compound, symmetry, method, DOS near EF (about ±0.4 eV) [states/eV per atom], spin polarisation in the vicinity of the Fermi level [%], largest local spin magnetic moment μ_spin [μ_B]
rutile vanadium(IV) oxide, P4₂/mnm, r2SCAN meta-GGA, 0.467, 99.59, 1.118